Computed values

At the r2SCAN+rVV10 level, the reaction SiCl2* → SiCl* + Cl* (decomposition of an adsorbed fragment; the group's Cl moves to a surface Ge atom that is bonded to its site) bridging neighbouring atoms of two dimers in one row (Ge and Ge) on otherwise bare Si(001)-2×1 with a single-atomic-layer Ge termination (periodic surface cell, 2.36 nm²) (remark: the reference surface relaxed to a lower form) shows a zero-point correction to the activation barrier of -0.02 eV and a zero-point correction to the reaction energy of -0.01 eV.
At the r2SCAN+rVV10 level, the reaction O-SiMe3* + Si2Cl6 → O-Si(SiCl3)Cl2* + SiMe3Cl (inhibitor's displacement; following O-H* + SiMe3(NMe2) → O-SiMe3* + HNMe2; the grafted Si is bonded to one O of the surface; SiCl3 = trichlorosilyl) on α-cristobalite SiO₂(101) with single silanols (one OH per surface Si) at 4.9 per nm² (periodic surface cell, 1.63 nm²) shows a zero-point correction to the activation barrier (from the adsorbed state) of 0.03 eV, a zero-point correction to the transition-state energy (relative to the separated reactants) of 0.03 eV, a zero-point correction to the adsorption energy before reaction of 0.00 eV and a zero-point correction to the reaction energy (from the separated reactants to the separated products) of -0.01 eV.
At the r2SCAN+rVV10 level, the etch step (*Si)SiF3 + HF(g) → *SiH + SiF4(g) (HF breaking the last Si-Si back bond; once the site has reacted with 2 HF) on H-terminated Si(100)-(2×1), one H per dimer atom (1.18 nm^2 surface supercell) shows a zero-point correction to the activation barrier (from the adsorbed state) of -0.12 eV, a zero-point correction to the transition-state energy (relative to the separated reactants) of -0.06 eV, a zero-point correction to the adsorption energy before reaction of 0.06 eV and a zero-point correction to the reaction energy (from the separated reactants to the separated products) of 0.02 eV.